formula & symmetry & functional & remark & highest Γ-point phonon frequency [1/cm] \\
\hline
MoTa₂NbB₄ & Amm2, No. 38 & PBEsol & without LO-TO splitting & 689 \\